Calculated properties

Ag3AsS4 (space group Pmn2_1, No. 31), Bi incorporated on the As sublattice (BiAs), 1 out of 4 / HSE06 / theoretical HOMO-LUMO gap 1.024 eV
SnPt3S4Se4 (space group P-3m1), Cl substituting for Se (next to 3 Pt), 25% Cl / HSE06+D3(BJ) / theoretical HOMO-LUMO gap 0.000 eV